Simulation summary

1. barium metaplumbate (C2/m): MACE-MPA-0+D3(BJ) (machine-learned potential) ΔEf -1.85 eV per atom
2. NiAu3 (P4/mmm): PBEsol+DMFT largest local d moment surviving at long times in the paramagnet 0.348 μB, largest equal-time local magnetic moment of any d shell 0.999 μB, quasiparticle mass renormalisation 1.914
3. Lu2C3N6 (R32): GGA-PBEsol frequency of the lowest Γ-point optical mode (negative values denote imaginary frequencies) 68.68 cm⁻¹, mean clamped-ion dielectric constant 3.957, zero-frequency electronic refractive index (directional average) 1.989, refractive index difference ne − no 0.652
4. Al2SeSCl2 (P-1): r2SCAN+D3(BJ) theoretical minimum direct band gap 4.163 eV
5. Hg2Cd4SeTe5 (P3m1): r²SCAN volume per atom 34.3 A^3/atom
6. YZn2Ga (Amm2): GGA-PBEsol electronic DOS in a window of about ±0.2 eV centered on the Fermi energy 0.340 states/eV per atom, polycrystalline shear modulus in the Voigt-Reuss-Hill approximation 54.35 GPa, Hill-averaged Young's modulus 134.3 GPa, ν (Hill average) 0.236, vL (polycrystal) 4.817 km s⁻¹, polycrystalline transverse sound velocity 2.831 km s⁻¹
7. MgHg3ZnS5 (R3m): GGA-PBEsol ΔEf -0.54 eV per atom
8. Sn2SiC (P3m1), +1% axial strain in the [0001] direction: PET-OMat-S (machine-learned potential) (remark: without LO-TO splitting) highest-frequency Γ mode without LO–TO splitting 480 cm⁻¹
9. Al3B2P3As2 (R3m), +1.5% (0001) biaxial strain, out-of-plane dimension fixed: HSE theoretical minimum direct band gap 1.281 eV, E_strained − E_unstrained 5.570 meV/atom, average in-plane stress (σxx + σyy)/2 (tensile > 0) 3.259 GPa
10. AgB (P-3m1), lattice parameters set to PtB values: GGA-PBEsol theoretical bandgap energy 0.00 eV
11. CaCu4P2 (R-3m), (0001)-plane biaxial strain: +0.5%: r²SCAN electronic DOS in a window of about ±0.2 eV centered on the Fermi energy 0.177 states/eV per atom, E_strained − E_unstrained 0.560 meV/atom, average in-plane stress (σxx + σyy)/2 (tensile > 0) 1.218 GPa
12. PbFe2S4 (I4/m): HSE ΔEf -0.54 eV per atom
13. Ba4ZnCuO6 (C2/m): GGA-PBEsol (remark: without LO-TO splitting) highest-frequency Γ mode without LO–TO splitting 520 cm⁻¹
14. SnGeSi (C2/m), -2.4% (100) biaxial strain, out-of-plane dimension fixed: GGA-PBEsol electronic DOS in a window of about ±0.2 eV centered on the Fermi energy 0.049 states/eV per atom, E_strained − E_unstrained 14.94 meV/atom, average in-plane stress (σxx + σyy)/2 (tensile > 0) -4.138 GPa
15. Y6Zn3Al2Ga (Immm): DFT-LDA (remark: doubtful: it includes the strain energy of another functional's geometry) ΔEf -0.45 eV per atom
16. TiGeSi2O8 (Immm): rigid-ion Morse (force field) bulk modulus B 280 GPa
17. RbMg4PAs2 (P4/mmm): r²SCAN ΔEf -0.81 eV per atom
18. BaY (P63/mmc): MS-B86bl (remark: doubtful) average Fermi velocity 2.167 10⁵ m/s
19. LaYInAl (Imm2): GGA-PBEsol electronic DOS in a window of about ±0.4 eV centered on the Fermi energy 0.548 states/eV per atom
20. CuSn2GaO4 (C2/m), +1% uniaxial strain along [001]: HSE12s (remark: without LO-TO splitting) highest-frequency Γ mode without LO–TO splitting 666 cm⁻¹
21. calcium ferrite-type strontium scandate: rMS-RPBEl (remark: doubtful: it includes the strain energy of another functional's geometry) ΔEf -3.21 eV per atom
22. GaAl5P5As (Cm), under 3 GPa: GGA-PBEsol (remark: without LO-TO splitting) highest-frequency Γ mode without LO–TO splitting 457 cm⁻¹
23. Cd3Pt4Zn (I4/mmm): PET-OMAD-S (machine-learned potential) ΔEf -0.36 eV per atom
24. PbSnS2 (Amm2): rev-vdW-DF2 volume per atom 24.8 A^3/atom